Simulation summary

Crystal & Symmetry & Case & Method & Electron affinity (EA) [eV] \\
\hline
BSb & F-43m & (110) surface, 9.3 Å film & DFT (PBE) & 4.54 \\
antifluorite lithium sulphide & Fm-3m & (110) facet, 4.0 Å slab & RPBE & 0.64 \\